La3Ni3Si7 (Amm2), (011) surface, terminated by a half-occupied layer of La, with Si, Ni, Si, La, Si and Si beneath by r2SCAN => vacuum work function 3.35 eV
NbAs2 (C2/m), neutral Nb vacancy (V_Nb), in the niobium-rich limit by r2SCAN => E_f 4.72 eV
CaAu3Ga (Pa-3) by r2SCAN => E_form -0.61 eV atom⁻¹
C9H10HoNO9 (P-1) by HSE06 (remark: 4f levels left out) => theoretical bandgap in the monolayer limit 3.95 eV
MgSO4 (Cmcm), Cl atom occupying an O lattice site (Cl_O), 8g site at (0.23, 0.46, 0.25), under growth conditions most favorable to the defect by r2SCAN with HSE06 band edges => E_f(q = +1, EF = E_VBM) -0.31 eV, E_f(q = 0, EF = E_VBM) 2.78 eV, E_f(q = -1, EF = E_VBM) 7.36 eV
Hf4ZrC4 (I4/m), (110) surface, terminated by a half-occupied layer of Zr, with HfC beneath by r2SCAN => specific surface energy 2.60 J m⁻²
TiSn3O8 (Immm), O vacancy (V_O), Wyckoff position 8m (0.24, 0, 0.19) by r2SCAN with HSE06 band edges (remark: further charges may be stable) => spectral width of the emission at T = 300 K (h⁺ capture, initial q = 0) 0.68 eV
C14H20CuN4O12Zn (P-1), (100) surface, O-terminated, with H and HO beneath, from the bulk band edges by HSE06 => valence band maximum below the vacuum level 6.29 eV
ErAgSe2 (P212121) by r2SCAN (remark: 4f levels left out) => theoretical band gap Eg 1.59 eV
Fe2VAl (Fm-3m), (100) surface, VAl-terminated, with 2 Fe beneath and, on the other side, terminated by 2 Fe, with VAl beneath by r2SCAN => mean surface energy γ 3.84 J m⁻², mean direction-averaged surface stress (tensile positive) 3.6 N/m
alpha-quartz GeO2 (P3_121), Al-N pair (Al_Ge–N_O) by HSE06 (remark: Al_Ge–N_O(+2) has rearranged away from the named sites; the host may rearrange around Al_Ge–N_O(+2)) => (1+/2+) CTL above the VBM 1.32 eV, (1+/2+) CTL below the CBM 4.15 eV
W2NiB2 (Immm), (011) surface, terminated by a half-occupied layer of Ni, with WB beneath by r2SCAN => isotropic part of the surface stress tensor (positive for tension) 4.4 N/m
Sc8CoNi2 (C2/m), (001) surface, terminated by a half-occupied layer of Sc, with ScNi beneath and, on the other side, terminated by a half-occupied layer of Sc, with Sc and Co beneath by r2SCAN => mean surface energy γ 1.52 J m⁻², mean direction-averaged surface stress (tensile positive) 1.6 N/m
4BS (Pb5O4(SO4)), O self-interstitial (O_i) by r2SCAN with HSE06 band edges (remark: further charges may be stable) => (0/2+) CTL above the VBM 0.71 eV, (0/2+) CTL below the CBM 2.73 eV, acceptor ionization energy (1-/0) 1.51 eV, (1-/0) CTL below the CBM 1.94 eV, (2-/1-) CTL above the VBM 1.62 eV, (2-/1-) CTL below the CBM 1.83 eV
Ba6IrN (C2/m) by r2SCAN+rVV10 => E_exf per unit area 36.3 meV/Å², per-atom exfoliation energy 233 meV/atom, Fermi-level DOS of the isolated layer 0.75 per eV per atom, Φ_monolayer 2.51 eV, monolayer total magnetic moment 0.97 μB per formula unit
IrV3O9 (C2/c), (001) surface, ending in half a plane of IrO over O by r2SCAN+U => lowest empty surface level below the bottom of the conduction band 0.67 eV, isotropic part of the surface stress tensor (positive for tension) -0.1 N/m
Sr5Sn2P6 (Pbam), (110) surface, Sr-terminated, with P, Sr and SnP2 beneath, from the bulk band edges by HSE06 => EA 1.12 eV
Hf2N (Pnnm) by r2SCAN => dNN(Hf–N) 2.23 angstrom
alpha-quartz SiO2 (P3_221), As-F pair (As_Si–F_i) by PBE0 (remark: the host may rearrange around As_Si–F_i(-2); F_i can rearrange into a lower defect) => pair binding energy (As_Si′ + F_i′ ⇌ (As_Si-F_i)′′, positive = bound) -0.47 eV
Mn2Al3 (P4_132), dilute Ta impurity by r2SCAN (remark: it replaces Al; with a chemical potential of -0.16 eV for the replaced atom) => heat of solution with respect to the pure elemental solute -0.07 eV
YRh3B2 (P6/mmm) by r2SCAN => average volume per atom 13.1 Å³/atom
YbPo (Fm-3m), (110) surface, YbPo-terminated, with YbPo beneath by r2SCAN+rVV10 => vacuum work function 3.09 eV
Nb2PS10 (P2_12_12), (010) surface, S-terminated, with 4 S beneath, from the bulk band edges by HSE06 => EA 4.08 eV
LaYZn2As2O2 (P4mm), Zr atom occupying an Y lattice site (Zr_Y), at the defect's most favorable μ limit by r2SCAN with HSE06 band edges => E_f(q = +1, EF = E_VBM) 0.08 eV, E_f(q = 0, EF = E_VBM) 1.33 eV